DFT results

compound; symmetry; system; method; remark; distance of the gold atom from its nominal lattice position [angstrom]
zinc-blende Ge₀.₅Si₀.₅; No. 216; Au_Si center, ordered model, charge +1; r²SCAN; rough, as its electronic state depends on the k-points; 0.12